First-principles data

With rev-vdW-DF2, we obtain for an ordered monolayer of the phosphonic acid C2H7O3P (R-PO(OH)2 → RPO3H* + ½ H2, R = ethyl) on clean copper (100) surface (remark: not checked against measurements; a small difference, which magnifies errors; at one density or more, a proton has passed between the heads, so the equation gives their average form) an incremental reaction energy per added molecule (4.51 → 5.26 nm⁻², negative if exothermic) of -1.9 eV.

Calculations on Al(Me-amd)(CH3)2* → Al(Me-amd)(CH3)* + CH3* on the Al/Ni-terminated NiAl(110) surface (Me-amd: N,N'-dimethylacetamidinate) with r2SCAN+rVV10//rev-vdW-DF2 (remark: the same calculation in rev-vdW-DF2 missed its lab check) yield an activation energy from the adsorbed reactant of 0.23 eV and an apparent activation barrier, referenced to the gas-phase reactant of -1.32 eV.

With transition-state theory on rev-vdW-DF2//r2SCAN+rVV10, we obtain for the reaction [C5H14NSi]* + HfCp2Cl2 → Cl* + [C5H14NSi]Hf(C5H5)2Cl* (HfCp2Cl2 = dichlorobis(cyclopentadienyl)hafnium) at a full inhibitor layer of (dimethylamino)trimethylsilane (bound by SiMe3(NMe2) → SiC5H14N* + ½ H2; 2.0 per nm²) on pristine W(110) (at a gas pressure of 10 Pa, in a 1.48 nm² simulation cell) (remark: not checked against measurements; the top may be a constrained point on the way into the layer; with estimated vibrations) a base-10 logarithm of the unimolecular rate constant from the adsorbed state in s⁻¹ at 250 °C of 0.0.

Calculations on the gas-phase abstraction MoO2(acac)2 + H → MoO2(CH3C(O)CHC(CH2)O)(acac) + H2 (acac: acetylacetonate) with ωB97M-V//ωB97X-D3(BJ) (remark: this method missed its lab check on activation energies) yield an activation enthalpy ΔH‡ at 298 K for the doublet pathway from isolated reactants of 28.6 kJ/mol.

Calculations on the reaction Zr* + 2 AlCl3(g) → [2 Al in Zr's place, with 2 Cl adsorbed]* + ZrCl4(g) at a top Zr atom (originally bonded to 6 O) on clean (-111) facet of m-ZrO2 (surface area of 1.33 nm² per cell) with rev-vdW-DF2//r2SCAN+rVV10 (remark: not checked against measurements) yield a ΔE_conv of -2.92 eV.

Calculations on an O atom (of a hydroxyl; neighbours Ga at 1.91 Å (which has 4 O), Ga at 1.98 Å (5 O), In at 2.50 Å (6 O); H at 0.983 Å; 0.98 Å from the defect) at interstitial H (charge +1; as a hydroxyl; nearest metals Ga at 2.4 Å, Ga at 2.5 Å, Ga at 2.8 Å, Ga at 2.8 Å and In at 3.2 Å) in amorphous InGaZnO_x (In/Ga/Zn molar ratio 2/3/1) with r2SCAN ΔSCF (remark: a learned potential made the glass; without the cell's charged background, about 0.2 eV higher per unit of positive charge) yield an O 1s core-level shift (CLS) from the mean O binding energy in the pristine film of 2.07 eV.

Calculations on an O atom (bonded to 3 Hf at 2.01 to 2.27 Å; 1.7 Å from the defect's centre; 3.5 Å into the amorphous HfO2 from the electrode's outer plane) at an O vacancy (2.0 Å into the amorphous HfO2 from the electrode's outer plane) in a stack of amorphous HfO2 capacitor with TiN(001) electrodes with PBEsol ΔSCF on r2SCAN geometries (remark: atoms' shifts narrowly missed their lab check; one small model of the interface; the stack has a lower, rebuilt form; the shift's zero is unsure by a few tenths of an eV) yield an O 1s binding energy minus its average over sites 3 to 5.5 Å from the metal in amorphous HfO2 without the defect of 0.06 eV, an O 1s binding-energy shift excluding final-state screening, referenced to the average 3 to 5.5 Å from the metal in amorphous HfO2 without the defect of 0.18 eV and an O 1s core-level shift due to final-state effects, taking as reference the mean line 3 to 5.5 Å from the metal in the defect-free amorphous HfO2 layer of -0.12 eV.

With transition-state theory on r2SCAN+rVV10, we obtain for the etch step (*O)3SiF + PF5(g) → (*O)2SiF2 + *OPF4 (PF5 breaking the Si-O back bond) on α-cristobalite SiO2(101) surface with 4.9 single silanols/nm² (simulation cell of 1.63 nm²) (remark: this method missed its lab check on barriers) a decadic logarithm of the barrier-crossing frequency per vacant site in s⁻¹ from the gas at 1 Torr and 25 °C of -13.6, a decadic logarithm of the barrier-crossing frequency per vacant site in s⁻¹ from the gas at 1 Torr and 250 °C of -7.9, a decadic logarithm of the barrier-crossing frequency per vacant site in s⁻¹ from the gas at 1 Torr and 600 °C of -4.6, a log₁₀ of the surface reaction rate constant k (s⁻¹) from the adsorbed state at 25 °C of -7.5, a log₁₀ of the surface reaction rate constant k (s⁻¹) from the adsorbed state at 250 °C of 0.1 and a log₁₀ of the surface reaction rate constant k (s⁻¹) from the adsorbed state at 600 °C of 4.1.

Calculations on gaseous TiCl3 (partial pressure 10 Pa in 100 Pa of N2) with unimolecular rate theory on r2SCAN-D4//PBE0-D3(BJ) (remark: the same calculation in ωB97M-V missed its lab check on main-group rates) yield a log₁₀ k_uni,tot (s⁻¹), upper bound for one-step decomposition at T = 100 °C of -48.8, a log₁₀ k_uni,tot (s⁻¹), upper bound for one-step decomposition at T = 200 °C of -35.7, a log₁₀ k_uni,tot (s⁻¹), upper bound for one-step decomposition at T = 300 °C of -27.3 and a log₁₀ k_uni,tot (s⁻¹), upper bound for one-step decomposition at T = 400 °C of -21.5.

Calculations on rutile-type TiO2 with 2 substitutional La on the Ti sublattice and 1 vacancy on the O sublattice per 8-formula-unit cell (most stable configuration found, (001)-oriented film, -2% in-plane biaxial strain, P1 symmetry) with r2SCAN+rVV10 (remark: not checked against measurements; the rutile cell is partly reconstructed) yield a normalized projection of the VBM onto O atoms of 0.96, a fractional contribution of titanium to the conduction band edge of 0.89 and a fractional contribution of oxygen to the conduction band edge of 0.10.

Calculations on a Ga atom (bonded to 5 O; 3.95 Å from the defect) at an O vacancy (charge +2; the missing O was bonded to 3 In and 1 Zn; nearest metals In at 2.2 Å, In at 2.4 Å, Zn at 2.5 Å, In at 2.5 Å and Zn at 3.1 Å) in amorphous InGaZnO4 with r2SCAN (remark: such values missed their lab check; a learned potential made the glass) yield a quadrupole interaction constant C_Q of the ⁷¹Ga nucleus of -15.7 MHz and a quadrupole asymmetry parameter η of 0.84.

Calculations on the reaction O(surface) + Cl2(g) → 2 Cl(surface) + 1/2 O2(g) on rutile SnO2 with 4.7 substitutions per nm² (2 Cl for one O) on its originally clean (110) facet (surface area of 1.29 nm² per cell) with r2SCAN+rVV10 (remark: not checked against measurements; sensitive to the slab's thickness) yield a cumulative average reaction energy up to this coverage, starting from zero of -1.21 eV.

With LDA, we obtain for anatase-phase TiO2 in which 1 Gd and 1 Ta replace Ti atoms in a cell of 8 formula units (minimum-energy configuration among those examined, symmetry P1, at zero applied stress) (remark: not checked against measurements; 4f levels left out) a theoretical band gap of 2.1 eV.

With LDA on r2SCAN+rVV10 geometries, we obtain for a freestanding (110)-oriented cubic Fm-3m HfO2 thin film with a thickness of 7 cation layers (bare slab, symmetry preserved) (remark: not checked against measurements) a relative energy of the parent bulk polymorph, referenced to bulk monoclinic P21/c of 166.0 meV per cation.

With rev-vdW-DF2, we obtain for the band of the Mo-O stretch of O bonded to Al and Mo (one mode per cell) at the reacting site before the step O-H* + O-MoF5* → (O)2MoF4* + HF (earlier: MoF6 binds at O-H and loses F as HF) on α-Al2O3(0001) (hydroxylated, bridging OH: 15.3 nm⁻²) (in-plane cell area of 1.4 nm²) an avg. bond length (stretching bonds) of 1.772 angstrom.

Calculations on Si on N's site in wurtzite AlN [P63mc] (charge 0, spin 1/2, about C1 symmetry, nucleus: Al with 4 N at 1.87 to 1.90 Å, 4.84 Å from the atom with the most spin, mean of 2 alike) with PBEsol on HSE06 geometries (remark: rough, as it's sensitive to the k-mesh; the isotropic part lacks core polarization) yield an isotropic ²⁷Al HFCC of 6.36 MHz and a ²⁷Al dipolar hyperfine coupling b (A∥ = a_iso + 2b) of 1.93 MHz.

With vdW-DF2, we obtain for WF6 adsorbed on bare Ir(111) (coverage 0.98 per nm², intact) (remark: the same calculation in r2SCAN+rVV10 missed its lab check) an adsorption energy, defined as E(adsorbate/surface) − E(surface) − E(free adsorbate) of -0.36 eV.

With HSE06 on r2SCAN+rVV10 geometries, we obtain for vacancy-compensated Lu-doped HfO2 (monoclinic, P21/c) with 18.8% Lu on cation sites and 4.69% vacancies on O sites (fully relaxed, single Hf26Lu6O61 SQS) (remark: not checked against measurements; the polar phase is strongly distorted; a more distorted form of the stress-free polar phase is lower) an energy of the highest filled state with respect to the polar Pca2_1 phase's, with the anions as the alignment reference of 0.01 eV and a CBM relative to the polar Pca21 phase's CBM, anion-aligned of -0.41 eV.

With LAK on r2SCAN geometries, we obtain for a Ga atom (bonded to 4 O at 1.83 to 1.91 Å) in amorphous In-Ga-O with In:Ga = 1:1 (quenched sample no. 2, free of defects) (remark: such values missed their lab check; a learned potential made the glass) a quadrupole interaction constant C_Q of the ⁷¹Ga nucleus of -19.9 MHz.

Calculations on the clean α-MoO3(010) surface with an adsorbed Cu_3 cluster (not reacted with the substrate) with PBEsol (remark: the same calculation in r2SCAN+rVV10 missed its lab check; may include a change of the surface itself; the program warned about an electronic state) yield an energy of the heaped or upright form less the flat-lying form of 0.25 eV.

Calculations on a Ga atom (bonded to 4 O at 1.80 to 1.86 Å) (the lower in coupling of 2 such) in amorphous In-Ga-Zn oxide (In:Ga:Zn = 1:3:2) (defect-free, quenched sample 4) with r2SCAN with semicore states (remark: such values missed their lab check; a learned potential made the glass) yield a quadrupole interaction constant C_Q of the ⁷¹Ga nucleus of -14.4 MHz.

With r2SCAN+rVV10 with PBEsol's Born charges and ε∞, we obtain for Hf-substituted perovskite SrTiO3 (1 Hf on Ti sites per 8 formula units) (stress-free, space group R3, pseudocubic axes a ≤ b ≤ c, single domain at 0 K and fixed strain) (remark: this method missed its lab check; the cell is polar, so this may be a frozen ferroelectric's response; omits the quantum motion that keeps real SrTiO3 non-polar) a mean static relative permittivity of 111, an a-axis static dielectric constant of 111, a static relative permittivity along the b axis of 111 and a static permittivity εc of 111.

With RPBE//r2SCAN+rVV10, we obtain for the reaction Si3H8(g) + H* → SiH3* + Si2H6(g) (exchange with a surface group; the molecule's Si atom gives one of its own H atoms to the leaving group, and takes the surface's) at a surface Si atom on fully strained Si0.5Ge0.5(001)-(2×1) on the Si lattice, H-covered, in-plane strain −2.0% (A = 2.36 nm² per surface cell) (remark: not checked against measurements; a higher saddle may lie on the way; one random arrangement of the alloy) an activation barrier from the adsorbed state of 1.43 eV, a transition state energy with respect to the isolated reactants of 1.88 eV, a reverse barrier height with respect to the products in their adsorbed state of 1.72 eV and an energetic span of the reaction path, desorption included (largest rise from any state to a later one) of 1.88 eV.

Calculations on an O atom (bonded to 2 In and 1 Ga; 3.78 Å from the defect) at interstitial H (charge +1; as a hydroxyl; nearest metals Zn at 2.5 Å, In at 2.7 Å, In at 2.7 Å, In at 2.7 Å and Zn at 2.9 Å) in amorphous InGaZnO_x (In/Ga/Zn molar ratio 2/1/3) with r2SCAN (remark: such values missed their lab check; a learned potential made the glass; includes a lasting rearrangement of the glass) yield a ¹⁷O quadrupole coupling C_Q (eQV_zz/h) of 4.50 MHz and a quadrupole asymmetry parameter η of 0.41.

Calculations on a top Hf atom (originally bonded to 6 F) carrying 3 Br (the surface has 3 F fewer) on HfF4(100) slab (surface area of 1.52 nm² per cell) with r2SCAN+rVV10 (remark: a state may be metastable) yield an atoms-in-molecules (AIM) Bader charge of Hf of 2.64 e, a summed ligand Bader charge of -1.71 e, a displacement of the Hf atom away from the surface of 0.11 angstrom, a shortest hafnium–surface bond length of 2.08 angstrom and a number of surface bonds retained by the Hf atom of 4.

Calculations on CO on chlorinated r-TiO2(110) with terminal and bridging Cl densities of 2.6 and 2.6 nm⁻² (molecular adsorption, coverage 0.87 nm⁻²) with r2SCAN+rVV10 yield a shortest bond from adsorbate C to surface Ti of 2.44 angstrom and a largest change in d(C–O) from the free to the adsorbed molecule of -0.004 angstrom.

Calculations on an ordered monolayer of the amine C18H39N (R-NH2 → RNH2*, R = octadecyl) on bare TiN(100) (3.74 molecules per nm², 1 per cell) with optB88-vdW on rev-vdW-DF2 geometries (remark: not checked against measurements; noisy by about 0.05 eV) yield a work function of the surface without the monolayer of 3.21 eV.

With PBEsol on r2SCAN+rVV10 geometries, we obtain for perovskite SrTiO3 with 1 La for Sr and 1 Al for Ti in 4 formula units (lowest arrangement found, (001) film at 0% biaxial strain, space group P1, pseudocubic axes a ≤ b) (remark: not checked against measurements; for one orientation of the dopants) a mean Sr Born charge Z* parallel to a of 2.59 e, a mean Born effective charge Z*bb of Sr of 2.53 e, a mean cc component of the Born effective charge tensor of Sr of 2.65 e, a mean La Born charge Z* parallel to a of 4.12 e, a mean Born effective charge Z*bb of La of 4.38 e and a mean cc component of the Born effective charge tensor of La of 4.31 e.

Calculations on the gas-phase oxidative addition RhCp + H2 → RhH2Cp with ωB97M-V on a saddle from the learned potential OrbMol-v2 (remark: not checked against measurements; DFT didn't confirm this saddle) yield a transition-state electronic energy relative to the separated reactants (triplet path, step 1 of 2) of -3.0 kJ/mol and a transition-state electronic energy relative to the separated reactants (triplet path, step 2 of 2) of -41.9 kJ/mol.

Calculations on O interstitial in amorphous In-Ga-O (In:Ga = 2:1) (at a site where it rests at charge 0 as a peroxide ion, with O bonded to Ga at 2.02 Å, Ga at 2.02 Å, In at 2.30 Å, and O bonded to In at 2.20 Å, In at 2.21 Å) with HSE06 (remark: a learned potential made the glass; not checked against measurements, and a related check on crystals missed; a single hole may be bound too weakly; one site in one model) yield a transition level ε(0/−) measured down from the CBM of 0.28 eV, a transition level ε(−/2−) measured down from the CBM of 1.17 eV, a transition level ε(0/−) measured from the VBM of 2.11 eV and a transition level ε(−/2−) measured from the VBM of 1.22 eV.

With B2GP-PLYP-D3(BJ)//ωB97X-D3(BJ), we obtain for the reaction MoBr2(g) + e⁻ → MoBr⁺(g) + Br⁻(g) + e⁻ (remark: not checked against measurements) a thermochemical threshold at 0 K of 8.11 eV.

With DD-RSH-CAM, we obtain for the Br_{C} defect in cubic diamond (carbon) a closest bromine–carbon distance, charge state 0 of 1.82 angstrom, a distance of the Br atom from the lattice site, charge 0 of 0.31 angstrom, a closest bromine–carbon distance, charge state -1 of 1.82 angstrom and a distance of the Br atom from the lattice site, charge -1 of 0.35 angstrom.